Simulation summary

compound  symmetry  case  measured  theory  remark  result
rhombohedral CdO₃Pb  R3̄  -  -  AM05  -  theoretical electronic band gap 0.00 eV
trigonal HfS₂Se₂Sn  P3m1  on the lattice of SnPtS2Se2  -  HSE  -  theoretical electronic band gap 1.22 eV
γ′-GaSe  R-3m  at 2 GPa  GaSe (hexagonal layered) at ambient pressure: smallest direct gap = 2.2 eV  r2SCAN0  -  theoretical smallest direct gap 2.574 eV
tetragonal As₂BaMg₂  I4/mmm  -  -  GGA-PBEsol  without LO-TO splitting  top zone-centre optical mode 304 cm⁻¹